Computed values

compound, space group, case, method, remark, result
Ca4SbNTe, "Cmcm, no. 63", at 600 kelvin, r2SCAN+rVV10, -, phonon thermal conductivity along the a axis 2.4 W/(m K); lattice thermal conductivity along the b axis 1.3 W/(m K); LTC along the c-axis 2.4 W/(m K)
SrLaGaO4 (strontium lanthanum gallate), "I4mm, no. 107", at 300 kelvin, r2SCAN, -, 3rd-order/2nd-order force ratio in percent for thermal displacements with classical statistics 13; percentage of the inverse lifetime of heat-carrying phonons due to four-phonon collisions 17; 100 × κC/(κP + κC) 11
Ba4BiSbO, I4mm, holes, r2SCAN + SOC, "The undoped crystal's own electrons and holes change the coefficient by 10 μV/K or more up to 10¹⁹ per cm³ at 900 K, and the second set's often at heavier doping and lower temperature too. Those values hang on the gap, and on giving electrons and holes the same relaxation time. r2SCAN usually makes a gap too narrow. HSE06 gives these bands a gap of 0.70 eV", absolute Seebeck coefficient S(T = 300 K) at doping level N = 1e+18 cm⁻³ 354 uV/K; absolute Seebeck coefficient S(T = 300 K) at doping level N = 1e+19 cm⁻³ 173 uV/K; absolute Seebeck coefficient S(T = 300 K) at doping level N = 1e+20 cm⁻³ 55 uV/K; absolute Seebeck coefficient S(T = 300 K) at doping level N = 1e+21 cm⁻³ 27 uV/K
AsSe2, "C2, no. 5", -, HSE06 + SOC, -, intrinsic carrier concentration at 900 K 4e+15 cm⁻³